Within r2SCAN meta-GGA, Li10B14O25Br2 (space group F23) is found to have a B 2p PDOS per atom integrated over occupied states of 1.1, a mean energy of the filled boron 2p states measured from the valence band edge of -5.05 eV, an O 2p PDOS per atom integrated over occupied states of 5.0, a mean energy of the filled oxygen 2p states measured from the valence band edge of -2.85 eV, a Br 4p PDOS per atom integrated over occupied states of 5.7 and a mean energy of the filled bromine 4p states measured from the valence band edge of -0.83 eV.